DFT results

According to rev-vdW-DF2, SiHI<sub>2</sub> on Si-terminated tetragonal WSi<sub>2</sub>(112) in the presence of preadsorbed bromine (6.4 × 10¹⁴ atoms/cm²) (A = 1.24 nm²) (remark: this method missed its lab check on clean surfaces; the surface itself rearranges; the layer rearranges into a higher form than its reference, and a lower one may exist; the layer has a lower arrangement that the search missed) has a formation energy (gas-phase references: HI, SiH<sub>4</sub>, H<sub>2</sub>) of -1.50 eV.
According to rev-vdW-DF2, CHOH adsorbed on Mo(110) precovered with 2.7 N(CH3)2 per nm² (1.12 nm² cell) (remark: this method missed its lab check on clean surfaces) has a formation energy (gas-phase references: CH<sub>4</sub>, H<sub>2</sub>O, H<sub>2</sub>) of 0.95 eV.
According to RPBE//rev-vdW-DF2, SiF<sub>3</sub> adsorbate on RuSi(110) in the CsCl structure, terminated by both Ru and Si, carrying 12.3 preadsorbed F per nm² (A = 0.97 nm²) (remark: the same calculation in rev-vdW-DF2 missed its lab check on clean surfaces; the surface itself rearranges; the layer rearranges into a lower form than its reference; an adsorbed state may be short-lived; the layer has a lower arrangement that the search missed; may include a further rebuilding of the surface) has a formation energy (gas-phase references: HF, SiH<sub>4</sub>, H<sub>2</sub>) of -2.41 eV.
According to HISS, interstitial O near the Al<sub>2</sub>O<sub>3</sub>/GaN(0001) interface (5.1 Å into the amorphous Al2O3 from interface 2, the N face, (000-1), of GaN against Al2O3, bonded to 2 Al + 1 O at charge 0, bonded to 3 Al at charge -2, Fermi level at the VBM of GaN, against O2 molecules) (remark: one site in one model; not checked against measurements) has an E<sub>form</sub>(q = 0) of 0.48 eV and an E<sub>form</sub>(q = -2) of 3.64 eV.